{"compound": "(100) BiMnO3 surface", "space_group": "Pnma", "system": "11.2 Å thick film", "method": "DFT-HSE06", "magnetic moment per atom [μB/atom]": 0.80}